First-principles data

monoclinic Sn2TiS6 [C2/m, no. 12] by PET-MAD-S 1.6+D3(BJ) (machine-learned potential) -> bulk modulus 38 GPa
orthorhombic MgGeAsP [I2_12_12_1, no. 24] by PBE+D3(BJ) (remark: doubtful: it includes the strain energy of another functional's geometry) -> formation energy per atom -0.3 eV/atom